Calculated properties

Compound  Space group  System  Theory  Remark  Result
Ru  Fm$\bar{3}$m, cubic  cleavage fracture on (311) planes, fracture between adjacent planes of atoms initially 1.14 Å apart  DFT (r2SCAN)  r2SCAN probably overstates the clean faces' magnetism  traction at a rigid opening displacement of 1.4 Å 25.7 GPa; traction at a rigid opening displacement of 1.9 Å 16.0 GPa; traction at a rigid opening displacement of 2.6 Å 7.11 GPa; traction at a rigid opening displacement of 3.6 Å 2.02 GPa
TaN (tantalum nitride)  P$\bar{6}$m2, hexagonal  (10$\bar{1}$0) cleavage through a layer of substitutional Cr on Ta sites, WC prototype, Cr coverage 2.95 nm⁻², i.e. 1 Cr per 4 primitive in-plane cells, charge-neutral supercell, cut through an interplanar gap of 1.70 Å, one face N-terminated and the other Ta-terminated  DFT (r2SCAN)  r2SCAN probably overstates the clean faces' magnetism  traction at a rigid opening displacement of 0.25 Å 40.2 GPa; traction at a rigid opening displacement of 0.45 Å 50.0 GPa; traction at a rigid opening displacement of 0.52 Å 50.7 GPa; traction at a rigid opening displacement of 0.65 Å 49.4 GPa; traction at a rigid opening displacement of 0.9 Å 41.6 GPa; traction at a rigid opening displacement of 1.4 Å 11.6 GPa
TiN  Fm-3m  cleavage through a sheet of W on Ti sites in the (100) plane, 2.79 W per nm² or 1 per 4 primitive cells of the plane, neutral cell, cut between atomic planes 2.12 Å apart, with Ti and N outermost on both sides  DFT (r2SCAN)  -  traction at a rigid opening displacement of 0.25 Å 31.5 GPa; traction at a rigid opening displacement of 0.37 Å 33.8 GPa; traction at a rigid opening displacement of 0.45 Å 33.4 GPa; traction at a rigid opening displacement of 0.65 Å 28.3 GPa; traction at a rigid opening displacement of 0.9 Å 19.2 GPa; traction at a rigid opening displacement of 1.4 Å 7.33 GPa
MoSi$_2$ (molybdenum silicide)  I4/mmm, tetragonal  (001) cleavage through a layer of substitutional O on Si sites, C11b structure, 2.44 O per nm² or 1 per 4 primitive cells of the plane, charge-neutral cell, cleaved between atomic planes 1.33 Å apart, Si-terminated on both sides  DFT (r2SCAN)  -  traction at a rigid opening displacement of 2.2 Å 3.99 GPa